When an O atom (bonded to 1 In and 2 Ga; 1.62 Å from the defect) at interstitial H (charge -1; as a hydroxyl; nearest metals Zn at 2.5 Å, Ga at 2.6 Å, Zn at 2.6 Å, Ga at 2.8 Å and In at 2.8 Å) in amorphous InGaZnO4 (cooled at 270 K/ps) is calculated with r²SCAN (remark: not checked against measurements; a learned potential made the glass; it may ionize in a larger cell; metals trap two of the electrons, and in HSE06 such forms are almost never as stable as charge +1; without the cell's charged background, about 0.2 eV higher per unit of positive charge; with the core hole its sign may differ), the ΔE_B(O 1s, initial state) with respect to the pristine-film O average is 0.17 eV and the O 1s BE shift (initial state only, same atom, defective minus pristine) is 0.25 eV.
When the H-Ge pair (Hᵢ–Ge_Al) in sapphire (Al₂O₃) (charge +1, spin 1/2, about C1 symmetry, nucleus: O with 3 Al at 1.84 to 1.96 Å and 1 Ge at 1.94 Å, 1.94 Å from the atom with the most spin) is calculated with r2SCAN on HSE06 geometries (remark: this charge is never the stable one; in a test radical the isotropic part was over 25% off the all-electron value), the ¹⁷O Fermi contact term is -145 MHz and the anisotropic ¹⁷O hyperfine coupling constant b (A∥ = a + 2b) is -20.6 MHz.
We ran LAK on r2SCAN geometries on an In atom (bonded to 6 O at 2.06 to 2.61 Å) in amorphous In-Ga-Zn oxide (In:Ga:Zn = 1:2:1) (defect-free, quenched sample 1) (remark: such values missed their lab check, which had only other elements; a learned potential made the glass) and found that its QCC C_Q for In-115 is 227 MHz.
We ran optB88-vdW//rev-vdW-DF2 on CHCHC* → CHC* + CH* on Mo(321) (remark: the same calculation in rev-vdW-DF2 missed its lab check) and found that its reaction barrier measured from the adsorbed reactant is 1.05 eV.
When the reaction O-H* + HfCp(NMe2)3 → O-Hf(C5H5)(NMe2)2* + HNMe2 (HfCp(NMe2)3 = (cyclopentadienyl)tris(dimethylamido)hafnium) at a full inhibitor layer of benzenethiol (bound by PhSH + OH* → C6H5S* + H2O; 4.2 per nm²), less one molecule per cell, on OH-terminated amorphous HfO₂ (6.7 OH nm⁻²) (1.19 nm² cell, gas at 10 Pa) is calculated with transition-state theory on HSE06-D3(BJ)//r2SCAN+rVV10 (remark: not checked against measurements; a surface atom is drawn up, over an unknown barrier; from a constrained structure, not a true saddle; one patch of a glass that a learned potential made; the true top may be higher; with estimated vibrations), the log10 of the site-normalised net rate (s⁻¹) at 150 °C, parallel reactions not considered is -7.7, the log10 of the site-normalised net rate (s⁻¹) at 250 °C, parallel reactions not considered is -7.6 and the log10 of the site-normalised net rate (s⁻¹) at 350 °C, parallel reactions not considered is -7.5.
We ran harmonic transition-state theory on r2SCAN+rVV10//rev-vdW-DF2 on hydrogen loss from adsorbed HCO (HCO* → CO* + H*) on the Si/Ti-terminated C54-TiSi₂(131) slab with bulk axes a < b < c (remark: the same calculation in rev-vdW-DF2 missed its lab check on barriers) and found that its log₁₀ of the forward rate constant k_f (s⁻¹) at 200 °C is 7.1, its log₁₀ of the forward rate constant k_f (s⁻¹) at 300 °C is 8.2, its log₁₀ of the forward rate constant k_f (s⁻¹) at 400 °C is 9.0 and its lg(k_rev/s⁻¹) at 300 °C, site-normalised, unit coverages is 9.9.
We ran transition-state theory with Eckart tunneling on ωB97M-V//ωB97X-D3(BJ) on the exchange reaction TiI₄(g) + Al(C₂H₅)₃(g) → Ti(C₂H₅)I₃(g) + Al(C₂H₅)₂I(g) (remark: not checked against measurements; overstated, as the saddle lies below the reactants) and found that its log10 of the bimolecular rate constant in cm³/(molecule·s) at 100 °C (high-pressure limit) is -14.7, its log10 of the bimolecular rate constant in cm³/(molecule·s) at 200 °C (high-pressure limit) is -14.9, its log10 of the bimolecular rate constant in cm³/(molecule·s) at 300 °C (high-pressure limit) is -15.0 and its log10 of the bimolecular rate constant in cm³/(molecule·s) at 400 °C (high-pressure limit) is -15.1.
When a surface N atom (bonded to 2 H and Si, and to Ru of the adsorbate; donating an H bond to N; 0.1 Å above the adsorbate-free surface's top heavy atom) beside the adsorbed product of the step Ru(dmbd)(CO)3 → Ru(dmbd)(CO)2* + CO (dmbd = 2,3-dimethylbutadiene) on β-Si₃N₄(0001) termination carrying 6.0 NH₂ + 6.0 NH per nm² (coverage 0.67 per nm²) is calculated with r2SCAN on r2SCAN+rVV10 geometries (remark: the product may have lower forms), the ground-state Bader charge of N is -1.54 e and the Bader atomic charge q(N) in the core-hole final state, hole charge counted is -1.42 e.
We ran ωB97M-V//ωB97X-D3(BJ) on the dissociation of gaseous SOF₄⁺ into SF₄ and O⁺ (remark: not checked against measurements) and found that its fragmentation energy at 0 K is 5.22 eV.
We ran r2SCAN+rVV10 on polar orthorhombic (Pca21) Hf₀.₅Zr₀.₅O₂ with Al on 6.25% of the cation sites and compensating vacancies on 1.56% of the O sites ((111) film at 0% biaxial strain, one quasi-random Hf15Zr15Al2O63 cell, uniform polarization reversal with oxygen crossing the cation planes, through Pbcm) (remark: this method missed its lab check; real films switch at far lower fields) and found that its forward intrinsic coercive field (maximum-slope estimate from the switching path) is 17.6 MV/cm and its backward intrinsic coercive field (maximum-slope estimate from the switching path) is 15.6 MV/cm.
We ran PBE0-D3(BJ)//ωB97X-D3(BJ) on the gas-phase dissociative ionization e⁻ + Mo(CO)4(SMe2) → Mo(CO)3(SMe2)⁺ + CO + 2 e⁻ (remark: not checked against measurements) and found that its 0 K thermochemical threshold energy is 8.92 eV.
When the gas-phase ion-pair formation e⁻ + CHF2Cl → CHFCl⁺ + F⁻ + e⁻ is calculated with ωB97M-V//ωB97X-D3(BJ) (remark: not checked against measurements), the 0 K thermochemical threshold energy is 10.07 eV.
We ran r2SCAN+rVV10 on GaN (wurtzite), Gd content 16.7% of cation sites ((0001) film at +1% biaxial strain, one quasi-random Ga40Gd8N48 cell, lowest unconstrained path found for polarization reversal in 48 formula units) (remark: not checked against measurements) and found that its polarization switching barrier is 86.2 meV per formula unit.
When Mo vacancy in Mo3Si [Pm-3n] is calculated with PBEsol + dilute-defect thermodynamics with r2SCAN vibrations (remark: the same calculation in r2SCAN missed its lab check on diffusion in compounds), the log10 c_eq (per lattice site) at 400 °C, stoichiometric composition is -15.2, the log10 c_eq (per lattice site) at 400 °C, Mo-rich by 0.2 at.% is -17.5 and the log10 c_eq (per lattice site) at 400 °C, Si-rich by 0.2 at.% is -12.9.
When C14 SrMg₂ (r2SCAN structure) is calculated with r2SCAN + SOC, the ρλ along the a axis at constant λ is 19.7 ×10⁻¹⁶ Ω m², the ρ₀λ product along c (constant mean free path approximation) is 21.9 ×10⁻¹⁶ Ω m² and the constant-mean-free-path ρλ (harmonic mean over the three principal axes) is 20.4 ×10⁻¹⁶ Ω m².
We ran CCSD(T)//ωB97X-D3(BJ) on F⁻ formation from gaseous CF₃CF=CHF by electron-induced ion-pair dissociation, leaving CHFCFCF₂⁺ (parent molecule: (Z)-1,2,3,3,3-pentafluoropropene) (remark: not checked against measurements) and found that its 0 K thermochemical threshold energy is 9.74 eV.
When the gas-phase dissociation Rh(iPr-amd)⁻ → Rh⁻ + iPr-amd (iPr-amd: N,N'-diisopropylacetamidinato) is calculated with ωB97M-V//ωB97X-D3(BJ) (remark: not checked against measurements; a ground state's spin is unsure; an atom's spin-orbit lowering may be too small), the fragmentation energy at 0 K is 2.44 eV.
We ran r2SCAN+rVV10 on tetragonal (P42/nmc) HfO2 with Gd on 6.25% of the cation sites, Si on 3.12% of the cation sites and compensating vacancies on 1.56% of the O sites (stress-free, one quasi-random Hf29Gd2SiO63 cell) (remark: the tetragonal cell is distorted, and is tetragonal only on average) and found that its CN_eff(Gd) is 7.5, its mean bond length of gadolinium atoms is 2.339 Å, its CN_eff(Hf) is 6.6, its mean bond length of hafnium atoms is 2.130 Å, its CN_eff(Si) is 4.0 and its mean bond length of silicon atoms is 1.645 Å.
When an O atom (bonded to 3 In; to 2 In and 1 Ga without the defect; 2.82 Å from the defect) at interstitial H (charge -1; as a hydroxyl; nearest metals Ga at 2.4 Å, In at 2.7 Å, In at 2.8 Å, In at 2.8 Å and In at 3.2 Å) in amorphous indium gallium oxide with an atomic In:Ga ratio of 2:1 is calculated with r²SCAN (remark: such values missed their lab check; a learned potential made the glass; it may ionize in a larger cell; metals trap two of the electrons, and in HSE06 such forms are almost never as stable as charge +1), the ¹⁷O quadrupolar coupling constant C_Q is 6.06 MHz and the asymmetry η_Q of the quadrupole coupling tensor is 0.29.
When a Si dangling bond with back-bonds to two Si and one Ge near the interface between the HfO₂/SiO₂ bilayer and Si₀.₇₅Ge₀.₂₅(001) pseudomorphic to Si (0.4 Å into the Si0.75Ge0.25 from interface 1, the upper (001) face of Si0.75Ge0.25 against SiO2, total charge +1, reaction: Si-H + H in a bond of the channel → bare Si + H2) is calculated with r2SCAN + harmonic transition-state theory (remark: one path at one site in one model; the reactants have a lower arrangement; only H's modes are counted; no tunnelling; the same calculation in HSE06 missed its lab check), the forward-rate isotope ratio, H over D, at T = 125 °C is 1.9 and the forward-rate isotope ratio, H over D, at T = 400 °C is 1.6.
When cubic Rh [Fm3̄m] (in shear on (001) along [100], other stresses relaxed) is calculated with r²SCAN, the ΔV/V_0 at shear strain γ = 1.4% is 0.0 %, the ΔV/V_0 at shear strain γ = 3.5% is 0.1 %, the ΔV/V_0 at shear strain γ = 7% is 0.5 %, the ΔV/V_0 at shear strain γ = 10.5% is 1.1 %, the ΔV/V_0 at shear strain γ = 12.2% is 1.4 % and the ΔV/V_0 at shear strain γ = 14% is 1.8 %.
We ran HSE06-D3(BJ)//r2SCAN+rVV10 on the etch step (*O)TiF3 + HF(g) → *OH + TiF4(g) (HF breaking the last Ti-O back bond; once the site has reacted with 2 HF; Ti in place of the reacting Si atom; the site also has a dative bond to *OH) on α-cristobalite SiO₂(101) at a single-silanol coverage of 4.9 groups/nm² (1.63 nm² cell) (remark: r2SCAN+rVV10 missed its lab check on barriers; a higher saddle may lie on the way) and found that its intrinsic activation barrier (referenced to the adsorbed reactants) is 1.04 eV, its ΔE_TS vs. isolated reactants is 0.51 eV and its reverse activation energy relative to the adsorbed products is 0.63 eV.
We ran r2SCAN+rVV10 on the reaction [C2F3O2]* + MoCl5 → Cl* + [C2F3O2]MoCl4* at a full inhibitor layer of CF3COOH (bound by CF3COOH → C2O2F3* + ½ H2; 5.6 per nm²) on bare TiN(100) (1.78 nm² cell) (remark: not checked against measurements; from a constrained structure, not a true saddle) and found that its saddle-point energy relative to the isolated reactants is 3.29 eV and its ΔE‡ (from the adsorbed state) is 3.66 eV.
We ran r2SCAN+rVV10//rev-vdW-DF2 on the reaction Ru(Me-amd)2(CO)2* + O* → Ru(Me-amd)2(CO)* + CO2* on Ru(10-11) (Me-amd: N,N'-dimethylacetamidinate) (remark: the same calculation in rev-vdW-DF2 missed its lab check; only an estimate, as no saddle converged) and found that its transition-state energy relative to the separately adsorbed reactants is 1.81 eV.
We ran CCSD(T)//ωB97X-D3(BJ) on the gas-phase dissociative electron attachment e⁻ + GaMe2 → GaMe + CH3⁻ (remark: not checked against measurements) and found that its 0 K thermochemical threshold energy is 1.30 eV.
When a shorted metal-ferroelectric-metal structure of Pca2_1 Hf₀.₅Zr₀.₅O₂(001) with W(110) as top and bottom electrodes (8 cation planes thick, ordered alloy, bcc W strained to fit the film, abrupt single-domain model, polarization counted from cubic fluorite, with Ta in place of all the outermost cations and 1/2 O added for each outermost cation at its top interface, polarized away from the top interface) is calculated with TASK on r2SCAN+rVV10 geometries (remark: not checked against measurements), the internal electric field along the film normal (positive along the polarization) is 0.1 MV/cm.
When solid GeI4 (molecular crystal, space group Pa-3, 8 formula units per primitive cell, hypothetical packing copied from the Si analogue) is calculated with rev-vdW-DF2 (remark: this method missed its lab check on differences between like compounds; this functional's sublimation energies depend on the pseudopotentials), the electronic sublimation energy (no vibrational corrections) is 91.0 kJ mol⁻¹, the ΔH_sub(298 K) is 86.1 kJ mol⁻¹, the rigid-molecule static sublimation energy (in-crystal molecular geometry) is 91.6 kJ mol⁻¹ and the energy of the gas-phase optimised molecule relative to the isolated molecule in its crystal conformation is -0.6 kJ mol⁻¹.
When the aqueous reaction Si(NH₂)₂F-NHSiH₃ + F⁻ (Si–N cleavage, SiN_x cluster model) (1 further explicit water, etchant at 1 mol/L, associative path) is calculated with B3LYP-D4/C-PCM (remark: this method missed its lab check; with so few waters the separated reactants lie too high, so the etchant seems too reactive; ωB97M-V's Si-N barriers are far below those from measured etch rates), the Gibbs free energy rise ΔG (25 °C, between the two barrier-defining points of ωB97M-V) is 84.5 kJ mol⁻¹.
When H2O adsorbed on a full inhibitor layer of butanethiol (bound by BuSH → C4H9* + S* + ½ H2; 2.7 per nm²) on W (110), bare (1.48 nm² cell) is calculated with transition-state theory on r2SCAN+rVV10 (remark: this method missed its lab check on layers' densities and losses; includes a rearrangement of the surface), the Arrhenius E_des for intact molecular desorption at 250 °C is 0.36 eV, the log10(A_des / s⁻¹) for molecular desorption at 250 °C is 15.8, the log10(k_des/s⁻¹) for molecular desorption at 150 °C is 11.5, the log10(k_des/s⁻¹) for molecular desorption at 250 °C is 12.4 and the log10(k_des/s⁻¹) for molecular desorption at 350 °C is 12.9.
We ran r2SCAN+rVV10 on Si(OH)(OtBu)3 adsorbed on bare Cu(111) (coverage 0.67 per nm², intact) (remark: this method missed its lab check) and found that its adsorption energy, defined as E(adsorbate/surface) − E(surface) − E(free adsorbate) is -1.31 eV.
When an ordered monolayer of the alkyne C14H26 (R-C≡CH → RCC* + ½ H2, R = dodecyl) on bare (0001)-oriented cobalt surface (5.44 molecules per nm², 2 per cell) is calculated with rev-vdW-DF2, the gauche defect count of the molecular tails is 0 per cell, the mean number of adsorbate–substrate bonds is 6 per molecule and the mean bond length between adsorbate C and surface Co is 2.00 Å.
When polar orthorhombic (Pca21) ZrO₂ with Y on 6.25% of the cation sites and compensating vacancies on 1.56% of the O sites (clamped to the polar phase's (001) plane at +3% biaxial strain, in its own lowest orientation, one quasi-random Zr30Y2O63 cell) is calculated with r2SCAN+rVV10, the volume per cation site is 35.45 Å^3 and the σ_∥ (mean in-plane stress, tensile positive) is 8.2 GPa.